Simulation summary

| formula | space group | system | method | remark | result | measured |
|---|---|---|---|---|---|---|
| triclinic MgZnSnGeN4 | P1, #1 | - | DFT (PBE) | - | hole mass (harmonic mean over directions) 0.438 m_e; energy of mixing from Zn2SnGeN4 and Mg2SnGeN4 in the Pc structure -1.373 meV/atom | - |
| monoclinic Sc2InAl2N5(100) | C2/m, #12 | 13.2 Å thick | DFT (PBEsol) | - | ionization potential 4.0 eV | - |
| monoclinic Si6CN7 | Pm, #6 | two solute atoms far from each other | DFT (LDA) | doubtful: the moment doesn't fit the electron count, so bands are partly filled on this k-mesh | net spin moment of the cell 1.845 μB; largest spin moment on one atom 0.337 μB | - |
| polar orthorhombic ZrO2(100) | - | 7.9 Å thick | HSE06@PBE | - | calculated band gap 5.5 eV | bulk ZrO2 (phase not stated): band gap = 5.8 eV (indirect) |
| 2H-CuAlO2 | P63/mmc, #194 | point defect Cu_Al (q = 0), 32-atom simulation cell, with respect to the elemental phases | AM05 | doubtful: it includes the strain energy of another functional's geometry | formation energy 6.4 eV | - |
| orthorhombic YSc2In2N5 | Imm2, #44 | - | PET-MAD-S 1.6 (machine-learned potential) | - | volume 13 Å³/atom | - |
| AuCrS2 | R-3m | neutral H interstitial, 32-atom cell | DFT (PBE) | doubtful | net spin moment of the cell 0.004 μB; largest spin moment on one atom 2.908 μB | - |
| CdPbO2 | P21/m | (010) surface, 8.0 Å film | SCAN | - | ionization potential 5.3 eV | - |